Computed values

ωB97M-V//ωB97X-D3(BJ) gives the gas-phase dissociative ionization e⁻ + BCl2(NEt2) → BCl2⁺ + NEt2 + 2 e⁻ (remark: not checked against measurements) a 0 K thermochemical threshold energy of 12.62 eV.
PBE0-D3(BJ)//ωB97X-D3(BJ) gives the gas-phase reaction e + TaBr$_{4}$ → TaBr$_{3}$ + Br⁺ + 2e (remark: not checked against measurements; a ground state's spin is unsure) a 0 K thermochemical threshold energy of 15.59 eV.
PBE0-D3(BJ)//ωB97X-D3(BJ) predicts that dissociative electron capture by gaseous GaCl$_{2}$(NC$_{4}$H$_{8}$) to form the GaCl$_{2}$⁻ anion and neutral NC$_{4}$H$_{8}$ (ligand: pyrrolidino) (remark: not checked against measurements) has a 0 K thermochemical threshold energy of -0.04 eV.
ωB97M-V//ωB97X-D3(BJ) predicts that the gas-phase dissociative electron attachment e⁻ + CuCp(C2Me2) → Cu(C2Me2) + Cp⁻ (C2Me2: 2-butyne) (remark: not checked against measurements) has a 0 K thermochemical threshold energy of 1.75 eV.
ωB97M-V//ωB97X-D3(BJ) gives dissociative electron ionisation of an isolated TiOF molecule into TiO⁺, atomic fluorine and 2 outgoing electrons (remark: not checked against measurements) a 0 K thermochemical threshold energy of 12.71 eV.
CCSD(T)//ωB97X-D3(BJ) gives the gas-phase dissociative electron attachment e⁻ + RuF(NH2) → Ru(NH2) + F⁻ (remark: not checked against measurements) a 0 K thermochemical threshold energy of 1.78 eV.
PBE0-D3(BJ)//ωB97X-D3(BJ) gives the gas-phase dissociative ionization e⁻ + CoFCl2 → CoCl2⁺ + F + 2 e⁻ (remark: not checked against measurements) a 0 K thermochemical threshold energy of 13.24 eV.
CCSD(T)//ωB97X-D3(BJ) gives the gas-phase reaction e + MoF$_{4}$(NH$_{2}$) → MoF$_{3}$(NH$_{2}$) + F⁺ + 2e (remark: not checked against measurements; some of this molecule's thresholds have a large triples correction) a 0 K thermochemical threshold energy of 21.98 eV.